Q: What does r2SCAN+rVV10 give for KBaMg3As3 [P4/nmm]?
A: The bulk modulus is 40 GPa.